Compound & Space group & Theory & Remark & Highest phonon wavenumber at q = 0 (without LO–TO splitting) [cm⁻¹] \\
\hline
YAlF6 & Fm-3m & r2SCAN+D3(BJ) & without LO-TO splitting & 664 \\